Task: estimate the HSE06+D3 result for triclinic GeS4Se4SiSn2 [#2].
Answer: energy of mixing from SnGeS2Se2 and SnSiS2Se2 in the C2/m structure -1.347 meV/atom